DFT results

a substitutional nitrogen impurity (N_O) in amorphous In-Ga-Zn-O of composition In:Ga:Zn = 3:1:2 (per-site values, averaged) was studied in HSE06 (relaxed in HSE06) (remark: a learned potential made the glass; not checked against measurements, and a related check on crystals missed), where its donor ionization energy (1+/0) equals 0.53 eV, its charge-state transition level (0/1-) under the CBM equals 0.62 eV, its charge-state transition level (1+/1-) referenced to the VBM equals 1.64 eV, its charge-state transition level (1+/0) referenced to the VBM equals 1.69 eV and its acceptor ionization energy (0/1-) equals 1.60 eV.
Within transition-state theory on rev-vdW-DF2//r²SCAN+rVV10, the reaction C3H7Cl2OSi* + H* → C3H8Cl2OSi at a full inhibitor layer of trichloro(propyl)silane (bound by Si(nPr)Cl3 + H* → SiC3H7Cl2* + HCl; 2.7 per nm²) on amorphous Al2O3 surface with an OH density of 7.2 nm⁻² (1.11 nm² of surface per supercell) (remark: r2SCAN+rVV10 missed its lab check on layers' densities and losses; one patch of a glass that a learned potential made; the loss may only thin the layer; the slab has a lower form) is found to have a log10 of the site-normalised net rate (s⁻¹) at 150 °C, parallel reactions not considered of 1.4, a log10 of the site-normalised net rate (s⁻¹) at 250 °C, parallel reactions not considered of 4.6, a log10 of the site-normalised net rate (s⁻¹) at 350 °C, parallel reactions not considered of 6.8 and a log10 of the site-normalised net rate (s⁻¹) at 450 °C, parallel reactions not considered of 8.1.
An O atom (neighbours In at 2.06 Å (which has 5 O), In at 2.07 Å (5 O), In at 2.14 Å (5 O); 1.8 Å from the defect) at an O vacancy holding one H (charge 0; as H on metal; the missing O was bonded to 4 In; nearest metals In at 1.9 Å, In at 2.0 Å, In at 2.4 Å, In at 3.8 Å and In at 3.8 Å) in a-In-Ga-O (cation ratio In:Ga = 3:1) was studied in LAK on r²SCAN geometries (remark: a learned potential made the glass; it may ionize in a larger cell; this form is never the stable one in HSE06), where its s-projected atomic spin population (PAW sphere) equals 0.006 electrons and its p-electron spin moment of the atom within its PAW sphere equals 0.035 electrons.
Within DD-PBE0 on HSE06 geometries, the Fe–In complex (Fe_i–In_Si) in Si (charge +1, spin 2, about Cs symmetry, nucleus: Si with 4 Si at 2.34 to 2.40 Å and 1 Fe at 2.84 Å, 2.84 Å from the atom with the most spin, mean of 2 alike) is found to have a spin density integrated over the atom's Voronoi cell of 0.001 electrons.
Re on the Si site (ReSi) in β-Si3N4 (net magnetization 1 μB (q = 0), 0 μB (q = -1)) was studied in r2SCAN (remark: such values missed their lab check), where its Franck–Condon energy EFC in final charge state 0, from the ground-state geometry of initial charge state -1 equals 0.64 eV, its electron–phonon coupling strength (Huang–Rhys factor) in charge state 0, from the geometry of charge state -1 equals 14, its effective phonon energy ħΩ in charge state 0, along the 0/-1 configuration coordinate equals 36 meV, its Franck–Condon energy EFC in final charge state -1, from the ground-state geometry of initial charge state 0 equals 0.64 eV, its electron–phonon coupling strength (Huang–Rhys factor) in charge state -1, from the geometry of charge state 0 equals 14 and its effective phonon energy ħΩ in charge state -1, along the 0/-1 configuration coordinate equals 36 meV.
the ion-pair process e⁻ + InCl3(NH3) → [InCl3]⁻ + [NH3]⁺ + e⁻ (gas phase) was studied in r²SCAN-D4//ωB97X-D3(BJ) (remark: not checked against measurements), where its 0 K thermochemical threshold energy equals 8.64 eV.
dissociative electron capture by gaseous Rh(CO)(PF3) to form the Rh(PF3)⁻ anion and neutral CO was studied in CCSD(T)//ωB97X-D3(BJ) (remark: not checked against measurements; some of this molecule's thresholds have a large triples correction), where its 0 K thermochemical threshold energy equals -0.08 eV.
Within ωB97M-V//ωB97X-D3(BJ), the gas-phase dissociative ionization e⁻ + Ni(O2CH) → Ni + O2CH⁺ (rearranged) + 2 e⁻ (remark: not checked against measurements) is found to have a 0 K thermochemical threshold energy of 11.66 eV.